| crystal | symmetry | system | method | remark | result |
|---|---|---|---|---|---|
| 4H-carborundum | P6_3mc | interstitial carbon, M_tot = 1 μ_B at q = -1, M_tot = 0 μ_B at q = -2 | r²SCAN | this method missed its lab check | transition level above valence band (-1/-2) 2.34 eV; transition level below conduction band (-1/-2) 0.26 eV |
| Co/Si-terminated CoSi(100) with adsorbed SiHCl3 | - | - | detailed balance with unit sticking on rev-vdW-DF2 | this method missed its lab check on binding energies; a pose with a barely broken bond is lower; some starts fell apart, so it may be short-lived | log10 of the desorption rate constant in s⁻¹ (200 °C) 4.6; log10 of the desorption rate constant in s⁻¹ (300 °C) 6.6; log10 of the desorption rate constant in s⁻¹ (400 °C) 8.0 |
| Mn–Kr pair (neutral atoms, isolated) | - | lowest electronic state found, classical scattering, repulsive part of the potential, vs. center-of-mass energy | scalar-relativistic CCSD(T) | not checked against measurements; less sure, as one determinant describes the pair poorly | momentum-transfer cross section (at 100 eV) 3.99 Å²; momentum-transfer cross section (at 300 eV) 2.42 Å²; momentum-transfer cross section (at 1000 eV) 1.29 Å²; momentum-transfer cross section (at 3000 eV) 0.638 Å² |
| the reactant complex of the gas-phase abstraction Ru(C2H5)Cp(CO)2 + CH3 → Ru(CH3CH)Cp(CO)2 + CH4 | - | doublet | ωB97X-D3(BJ) | - | C-H distance (bond that the reaction breaks) 1.10 Å; C-H Mayer bond order (bond that the reaction breaks) 0.94; C-H distance (bond that the reaction forms) 2.75 Å; C-H Mayer bond order (bond that the reaction forms) 0.02 |
| gaseous Rh(OAc) | - | name: (acetato)rhodium | ωB97M-V without VV10//ωB97X-D3(BJ) | - | dipole moment 2.34 D |
| SiBrCl(ads) → SiCl(ads) + Br(ads) on C54-TiSi2(131) (Si/Ti termination, a < b < c) | - | - | harmonic transition-state theory on optB88-vdW//rev-vdW-DF2 | the same calculation in rev-vdW-DF2 missed its lab check on barriers; further bonds break past the saddle | log10 of the forward rate constant in s⁻¹ (200 °C) 12.3; log10 of the forward rate constant in s⁻¹ (300 °C) 12.3; log10 of the forward rate constant in s⁻¹ (400 °C) 12.3; log10 of the backward rate constant in s⁻¹ (300 °C, per site at unit coverages) 10.1 |
| InGaZnO4 (amorphous, quench rate = 270 K/ps) | - | O atom (bonded to 1 In, 1 Ga and 1 Zn; 2.77 Å from the defect) at an O vacancy holding one H (charge +1; as H on metal; the missing O was bonded to 1 In, 1 Ga and 2 Zn; nearest metals Ga at 1.9 Å, Zn at 2.0 Å, In at 2.1 Å, Zn at 2.6 Å and Ga at 3.5 Å) | LAK on r2SCAN geometries | such values missed their lab check; a learned potential made the glass; the sign means little, as η is near 1 | quadrupole coupling C_Q of ¹⁷O 4.20 MHz |
| Hf0.5Zr0.5O2 (polar orthorhombic, No. 29) doped with Ge and Ti on 3.12% and 3.12% of the cation sites respectively | - | no applied stress, random alloy modelled by one Hf15Zr15GeTiO64 SQS, single-domain, axis convention: 1 the longest axis, 3 parallel to P on the fluorite-referenced branch | HSE | not checked against measurements | piezoelectric constant d33 -2.1 pm/V; piezoelectric constant d31 -9.7 pm/V; piezoelectric constant d32 -1.7 pm/V; piezoelectric constant d15 -9.1 pm/V; piezoelectric constant d24 8.4 pm/V; piezoelectric constant d33,f of a clamped film (along c) -4.38 pm/V |
| rutile SnO2 | P42/mnm | vacancy of Sn, in its lowest form at each charge | r²SCAN | the same atoms are lower as another defect; a doubtful state; the spin is unsure; not checked against measurements | relaxation volume (charge 0) 4.6 Å³; slope of the formation energy with tensile biaxial strain in the (001) plane (charge 0) -66 meV/%; slope of the formation energy with tensile strain under uniaxial stress along [100] (charge 0, minimum over orientations) -40 meV/%; slope of the formation energy with tensile strain under uniaxial stress along [100] (charge 0, maximum over orientations) 14 meV/% |
| OH-covered a-SiO2 with 4.1 OH nm⁻² | - | reaction O-H* + O-Si(SiCl3)Cl2* → (O)2Si(SiCl3)Cl* + HCl (later ligand exchange; following O-H* + Si2Cl6 → O-Si(SiCl3)Cl2* + HCl; the grafted Si is bonded to one O of the surface; SiCl3 = trichlorosilyl), lateral cell area of 1.45 nm² | rev-vdW-DF2//r2SCAN+rVV10 | r2SCAN+rVV10 missed its lab check on barriers; may be largely strain; one patch of a glass that a learned potential made | activation barrier 1.60 eV; reverse barrier (from the adsorbed products) 0.93 eV |
| ScNi2Ga | Fm-3m | r2SCAN structure | r2SCAN with spin–orbit coupling + Boltzmann transport with a constant mean free path | not checked against measurements | transverse orbital magnetoresistance Δρ/ρ (averaged over three axes, with field times mean free path at 100 T nm) 0.76 %; transverse orbital magnetoresistance Δρ/ρ (averaged over three axes, with field times mean free path at 1000 T nm) 24 %; longitudinal orbital magnetoresistance Δρ/ρ (averaged over three axes, with field times mean free path at 100 T nm) 0.23 %; longitudinal orbital magnetoresistance Δρ/ρ (averaged over three axes, with field times mean free path at 1000 T nm) 6.9 % |
| non-crystalline Si2N2O | - | reaction Si-O + NH3 → Si-NH2 + H-O of one molecule with one Si-O bond, for a single site chosen for its low-energy product, bond length 1.67 Å, the Si under attack bound to 2 O and 2 N and the departing O to 2 Si at 89° to that bond | PBE0-D3(BJ) on r2SCAN+rVV10 geometries | a learned potential made the glass; a higher saddle may lie on the way | calculated gap of the cell at Γ (at the transition state) 4.98 eV |
| amorphous silicon oxycarbide with 9% C and no H (modelled as Si42C10O64) | - | one CH4 molecule, at one cell's bottleneck, in a ring of 9 Si and 9 O atoms, centred 2.44 Å from the nearest atom of the undisturbed glass, closest contact H to O 2.21 Å, at the transition state | r2SCAN+rVV10 | the glass is a bond-switching model | harmonic wavenumber of the guest with the glass held still (7th highest mode) 1360 cm-1; harmonic wavenumber of the guest with the glass held still (8th highest mode) 1350 cm-1; harmonic wavenumber of the guest with the glass held still (9th highest mode) 1320 cm-1; harmonic wavenumber of the guest with the glass held still (10th highest mode) 550 cm-1; harmonic wavenumber of the guest with the glass held still (11th highest mode) 340 cm-1; harmonic wavenumber of the guest with the glass held still (12th highest mode) 340 cm-1 |
| isolated neutral Zn–Zn atom pair | - | minimum-energy electronic state among those found | scalar-relativistic r2SCAN | - | highest occupied orbital energy (1.2 Å apart) -4.38 eV; highest occupied orbital energy (1.3 Å apart) -4.14 eV; highest occupied orbital energy (1.4 Å apart) -3.96 eV; highest occupied orbital energy (1.5 Å apart) -4.28 eV; highest occupied orbital energy (1.6 Å apart) -4.35 eV; highest occupied orbital energy (1.8 Å apart) -4.49 eV |
| oxygen vacancy near the a-Al2O3/a-SiO2 interface | - | d = 0.1 Å from interface 2 into a-SiO2, first shell 1 Al / 1 Si | HSE | one site in one model; this method missed its lab check | isotropic Si-29 hyperfine coupling of the atom with the most spin (charge state +1) -1465.7 MHz |
| amorphous In-Ga-Zn oxide (In:Ga:Zn = 10:1:1) | - | O atom (bonded to 4 In; 3.01 Å from the defect) at an O vacancy (charge +2; the missing O was bonded to 3 In; nearest metals In at 1.7 Å, In at 2.3 Å, In at 2.4 Å, In at 3.1 Å and In at 3.3 Å) | HSE06 on r2SCAN geometries | such values missed their lab check; a learned potential made the glass; includes a lasting rearrangement of the glass; the sign means little, as η is near 1 | quadrupole coupling C_Q of ¹⁷O 2.70 MHz |
| SiHN(CH3)2 adspecies on the Si termination of tetragonal MoSi2(112) | - | - | optB88-vdW//rev-vdW-DF2 | the same calculation in rev-vdW-DF2 missed its lab check; the surface itself rearranges | formation energy (against CH4(g), NH3(g), SiH4(g) and H2(g)) 0.42 eV |
| bare Mo(110) versus amorphous Si3N4 with 4.3 NH2 and 4.3 NH per nm² | - | initial uptake of MoCl5 after the inhibitor ethanol (100 Pa; a layer with a one-molecule gap in each cell wherever it stays), precursor at 10 Pa | transition-state theory on r2SCAN+rVV10 (no better than guessing on published processes) | this method missed its lab check on sticking probabilities; first steps on ideal surfaces, not a film's selectivity; one patch of a glass that a learned potential made; the slab has a lower form; this approach missed its lab check on selectivity; uptake on Mo(110) is rough; uptake on Si3N4 is rough | log10 of the uptake rate on Mo(110) over that on Si3N4 (250 °C) 0.0; log10 of the uptake rate on Mo(110) over that on Si3N4 (400 °C) 0.1; log10 of the uptake rate on Mo(110) over that on Si3N4 (550 °C) 0.5 |
| extra O atom on the surface of free-standing puckered monolayer GeS | - | - | r2SCAN+rVV10 with spin–orbit coupling | one charge is never the lowest in HSE06 (negative U); an unsure charge correction; such values missed their lab check | transition level above valence band (-1/-2) 1.67 eV; transition level below conduction band (-1/-2) 0.28 eV; transition level relative to the vacuum level (-1/-2) -3.66 eV |
| amorphous mixed oxide of indium, gallium and zinc in the atomic proportions 2:1:1 | - | Ga atom (bonded to 4 O; 2.67 Å from the defect) at an O vacancy holding one H (charge +1; as H on metal; the missing O was bonded to 2 In and 1 Ga; nearest metals In at 2.1 Å, In at 2.4 Å, Zn at 2.6 Å, Ga at 2.7 Å and Zn at 3.1 Å) | r²SCAN | not checked against measurements; a learned potential made the glass; without the cell's charged background, about 0.2 eV higher per unit of positive charge; with the core hole its sign may differ | initial-state Ga 1s binding-energy shift (relative to its element's mean in the defect-free film) 0.21 eV; initial-state Ga 1s binding-energy shift (relative to the same atom without the defect) 0.24 eV |
| N2H4 adsorbed on monolayer WSe2 (freestanding) | - | not dissociated, surface concentration 0.66E14 cm-2 | rev-vdW-DF2//r2SCAN+rVV10 | not checked against measurements | adsorption energy (negative if bound) -0.24 eV |
| clean α-Al2O3(0001) | - | Cl atom (bonded to Al of the surface; one of 3 alike) of reacted PCl3 (split into P (on O) and 3 × Cl (on Al)), adsorbate coverage of 0.73 per nm² | r2SCAN ΔSCF on r2SCAN+rVV10 geometries | not checked against measurements; other products may be lower | core-level Cl 2p3/2 binding-energy shift (relative to Cl bonded to P in gaseous PCl3) -3.00 eV; initial-state part of the Cl 2p3/2 shift (relative to Cl bonded to P in gaseous PCl3) -2.50 eV; final-state (screening) part of the Cl 2p3/2 shift (relative to Cl bonded to P in gaseous PCl3) -0.50 eV |
| atomic O adsorbed on Ru(0001) precovered with 1.3 dmpd per nm² | - | 1.59 nm² cell, dmpd: 2,4-dimethylpentadienyl | RPBE//rev-vdW-DF2 | the same calculation in rev-vdW-DF2 missed its lab check on clean surfaces | formation energy (against H2O(g) and H2(g)) -0.15 eV |
| Ta3B4 | Immm | r2SCAN structure, axes a < b < c | HSE | - | ballistic conductance per area (across the (111) plane) 0.712 ×10¹⁵ S/m² |